Computed values

With optB86b-vdW, we obtain for bilayer MoSSe with the Se–Se interface (S–Mo–Se/Se–Mo–S) and AbA BcB stacking (in-plane lattice strained +4% along both axes, site letters run upward, cations lowercase and anions uppercase) (remark: not checked against measurements) an E_VBM − E_vac (top side) of -5.817 eV and a vacuum-aligned CBM (top-side vacuum reference) of -5.153 eV. Calculations on monolayer GaSe-type AlTe on a polar monolayer of α-In2Se3-type In2S3 (1×1 on 1×1 cells, the polar layer strained to fit, the polar layer's dipole away from GaSe-type AlTe, which lies on its sixfold side) with rev-vdW-DF2 (remark: not checked against measurements; rough, as the gap is nearly or fully closed) yield an E_VBM − E_vac (top side) of -5.361 eV and a vacuum-aligned CBM (top-side vacuum reference) of -5.334 eV. Calculations on monolayer GaInS3 in the α-In2Se3 structure with atomic sequence S–Ga–S–In–S from bottom to top (reversed form, fourfold metal above, in the cell of the polar form with fourfold metal below) with LDA (remark: not checked against measurements) yield an E_VBM − E_vac (top side) of -5.831 eV and a vacuum-aligned CBM (top-side vacuum reference) of -4.262 eV. With r2SCAN+rVV10, we obtain for a Ga2Te3 monolayer in the α-In2Se3 structural family (optimized from a polar initial structure, lower metal tetrahedrally and upper metal octahedrally coordinated) (remark: not checked against measurements; the polar form is unstable; another form is lower than the polar one) an E_v relative to the top-surface vacuum level (maximum at k = 0.30 × ΓM from Γ) of -5.375 eV and a conduction band edge at M with respect to the vacuum level above the slab of -4.966 eV. Calculations on a parallel bilayer of CdI2-type ZnCl2 on GaS in AbbA BcA stacking (sites lettered from the bottom, anions in capitals, strained to a common lattice) with LDA (remark: not checked against measurements) yield an E_VBM − E_vac (top side) of -6.337 eV and a vacuum-aligned CBM (top-side vacuum reference) of -3.900 eV. With LDA, we obtain for 1L Ga2SSe2 (α-In2Se3 prototype, bottom→top S-Ga-Se-Ga-Se) (reversed form, fourfold metal above, in the cell of the polar form with fourfold metal below) (remark: not checked against measurements) an E_VBM − E_vac (top side) of -4.963 eV and a vacuum-aligned CBM (top-side vacuum reference) of -3.747 eV. Calculations on a bilayer of GaSe-type Ga2SSe (Se-Ga-Ga-S from the bottom) on HfS2 in AbC AbbA stacking (sites labeled bottom to top, uppercase for anions and lowercase for cations, strained to the same lattice parameter) with HSE06 on r2SCAN+rVV10 geometries (remark: not checked against measurements) yield a VB maximum position w.r.t. the vacuum above the slab (at 0.21 of the Γ→K segment) of -6.588 eV, a projected weight of the highest-energy valence band state on layer 1 from the bottom of 10 %, a projected weight of the highest-energy valence band state on layer 2 from the bottom of 90 %, a conduction band edge at M with respect to the vacuum level above the slab of -5.119 eV, a projected weight of the lowest-energy conduction band state on layer 1 from the bottom of 99 % and a projected weight of the lowest-energy conduction band state on layer 2 from the bottom of 1 %. With LDA, we obtain for a boron phosphide layer on WSSe (S bottom, W middle, Se top) in AbA Ca stacking (sites labeled bottom to top, uppercase for anions and lowercase for cations, strained to the same lattice parameter) (remark: not checked against measurements) an E_VBM − E_vac (top side) of -5.117 eV and a vacuum-aligned CBM (top-side vacuum reference) of -4.502 eV. Calculations on the PtSSe-on-SnS2 bilayer, AbC BcA stacked, with the PtSSe layer ordered Se-Pt-S upward (sites labeled bottom to top, uppercase for anions and lowercase for cations, strained to the same lattice parameter) with r2SCAN+rVV10 (remark: not checked against measurements) yield a VB maximum position w.r.t. the vacuum above the slab (at 0.41 of the Γ→K segment) of -6.652 eV, a projected weight of the highest-energy valence band state on layer 1 from the bottom of 2 %, a projected weight of the highest-energy valence band state on layer 2 from the bottom of 98 %, a conduction band edge at M with respect to the vacuum level above the slab of -5.869 eV, a projected weight of the lowest-energy conduction band state on layer 1 from the bottom of 98 % and a projected weight of the lowest-energy conduction band state on layer 2 from the bottom of 2 %. With HSE06 on r2SCAN+rVV10 geometries, we obtain for an NbOI2-type monolayer of HfOI2 (relaxed from a polar start) (remark: not checked against measurements; it has no polar well) an energy of the valence band top at the Gamma point measured from the vacuum level above of -6.262 eV and a conduction band edge at Γ with respect to the vacuum level above the slab of -4.116 eV. With optB86b-vdW, we obtain for a bilayer of GaSe-type GaInS2 (S-In-Ga-S from the bottom) on GaSe-type GaInS2 (S-Ga-In-S from the bottom) in AbbA BccB stacking (sites lettered from the bottom, anions in capitals) (remark: not checked against measurements) an E_VBM − E_vac (top side) of -6.054 eV and a vacuum-aligned CBM (top-side vacuum reference) of -4.564 eV. With r2SCAN+rVV10, we obtain for a single GaSe-type AlS layer on a single HfS2 layer in antiparallel orientation and AbC BaaB registry (sites labeled bottom to top, uppercase for anions and lowercase for cations, strained to the same lattice parameter) (remark: not checked against measurements) a VB maximum position w.r.t. the vacuum above the slab (at 0.30 of the Γ→K segment) of -6.302 eV, a projected weight of the highest-energy valence band state on layer 1 from the bottom of 9 %, a projected weight of the highest-energy valence band state on layer 2 from the bottom of 91 %, a conduction band edge at M with respect to the vacuum level above the slab of -5.154 eV, a projected weight of the lowest-energy conduction band state on layer 1 from the bottom of 100 % and a projected weight of the lowest-energy conduction band state on layer 2 from the bottom of 0.00 %. Calculations on an antiparallel bilayer of CdI2-type ZnI2 in AbC AcB stacking (sites lettered from the bottom, anions in capitals) with LDA (remark: not checked against measurements) yield an E_VBM − E_vac (top side) of -6.023 eV and a vacuum-aligned CBM (top-side vacuum reference) of -4.323 eV. With rev-vdW-DF2, we obtain for AbC AcB-stacked antiparallel bilayer CdI2 (atomic planes listed from the bottom, A/B/C for anions and a/b/c for cations) (remark: not checked against measurements) an E_VBM − E_vac (top side) of -6.401 eV and a vacuum-aligned CBM (top-side vacuum reference) of -4.186 eV. With PBEsol with spin-orbit coupling, we obtain for monolayer ZrOF2 in the NbOI2 structure (relaxed from a polar initial structure) (remark: not checked against measurements; it has no polar well) an energy of the valence band top at the Gamma point measured from the vacuum level above of -6.882 eV and a conduction band edge at Γ with respect to the vacuum level above the slab of -3.440 eV. With rev-vdW-DF2, we obtain for bilayer WSSe with the S–S interface (Se–W–S/S–W–Se) and AbA BcB stacking (in-plane lattice strained +4% along both axes, site letters run upward, cations lowercase and anions uppercase) (remark: not checked against measurements) an E_VBM − E_vac (top side) of -4.647 eV and a vacuum-aligned CBM (top-side vacuum reference) of -4.257 eV.